Crystal & Space group & Case & Method & Largest spin moment on one atom [μB] \\
\hline
Ca1 S3 V1 & #62 & - & HSE06 & 1.168 \\
O & #136 & under 3 GPa & HSE06+D3 & 0.830 \\